Calculated properties

At the HSE06 level, Na2CaPaF8 (space group I-4m2) shows a largest unsigned sphere-projected magnetic moment among protactinium sites of 0.83 μ_B. At the r2SCAN level, TaCoRhGa (space group F-43m) shows a mean Bader charge on tantalum atoms of 1.30 e, a mean Bader charge on cobalt atoms of -0.25 e, a mean Bader charge on rhodium atoms of -1.24 e and a mean Bader charge on gallium atoms of 0.19 e. At the HSE06 level, Ba2CuAgAs2 (space group P-6m2) shows a calculated minimum vertical gap between the valence and conduction bands of 0.80 eV, a calculated band gap with SOC of 0.45 eV and a calculated smallest direct gap including spin–orbit coupling (SOC) of 0.74 eV. At the r2SCAN level, La2Cu2O2TeS (space group P4mm) shows a magnitude of the O quadrupole coupling constant of 0.398 MHz, a position of the highest-frequency peak in the oxygen NQR spectrum of 0.110 MHz, an electric field gradient Vzz at Te of 11.4 ×10²¹ V/m², an asymmetry parameter of the electric field gradient at Te of 0.00, an electric field gradient Vzz at S of -3.61 ×10²¹ V/m² and an asymmetry parameter of the electric field gradient at S of 0.00. According to r2SCAN, SrAu2Ga2 (space group I4/mmm) has a N(EF) with SOC of 0.46 per eV per atom. According to r2SCAN, La8Ir5Ag (space group I-4) has a N(EF) with SOC of 0.31 per eV per atom. According to r²SCAN shifted to the HSE06 gap, CuAm2(SO4)2(TeO3)2 (space group P-1) has a refractive index n (λ → ∞) of 1.82, an ε∞ of 3.33, a refractive index n (λ = 589 nm) of 1.86, a long-wavelength birefringence of 0.095, an optical birefringence at 589 nm of 0.110 and an Abbe number of 33. According to r2SCAN, Y2Co2Zn3 (space group C2/m) has a d ln M/d ln V of 1.44 and a modulus of hydrostatic compression of 88.4 GPa. According to r²SCAN+rVV10, C11H10Cl2N2O9 (space group P21212) has a mean Bader basin volume V_Bader of C of 9.7 Å³, a mean Bader basin volume V_Bader of H of 4.7 Å³, a mean Bader basin volume V_Bader of O of 16.8 Å³, a mean Bader basin volume V_Bader of N of 12.2 Å³ and a mean Bader basin volume V_Bader of Cl of 5.5 Å³. According to r²SCAN+rVV10, C28H34CdN6O10 (space group P-1) has an elastic constant C24 of -7.7 GPa, an elastic constant C25 of -0.1 GPa, an elastic constant C26 of 5.2 GPa, an elastic constant C34 of -7.4 GPa, an elastic constant C35 of 1.2 GPa and an elastic constant C36 of -1.1 GPa. According to r2SCAN, Hf3Zr2Ga3 (space group P63/mcm) has a hafnium 5d density of states at the Fermi energy per eV per hafnium atom of 0.83, a zirconium 4d density of states at the Fermi energy per eV per zirconium atom of 0.91, a gallium 4s density of states at the Fermi energy per eV per gallium atom of 0.007 and a gallium 4p density of states at the Fermi energy per eV per gallium atom of 0.12. At the r2SCAN level, Ba2Au4Zn3Bi (space group P-4m2) shows a real permittivity ε′ at 633 nm of -9.2 and an imaginary part of the relative permittivity at 633 nm of 17. According to HSE06, Na2CoAgH6 (space group P-3m1) has a calculated band gap Eg of 2.77 eV. At the r2SCAN level, YFeC2 (space group Cc) shows a modulus of rigidity of 97.7 GPa, a Young's modulus of 244 GPa, a Poisson's ratio of 0.25, a D_calc of 5.69 g/cm³, a modulus of hydrostatic compression of 161 GPa and a universal elastic anisotropy (AU) of 0.24. According to r2SCAN, V4MoRu3 (space group Pmmm) has an elastic constant C44 of 122 GPa, an elastic constant C55 of 103 GPa and an elastic constant C66 of 97.9 GPa. At the r2SCAN level, Ru5Ga4Ge (space group P4/mmm) shows a bulk modulus B0 of 227 GPa.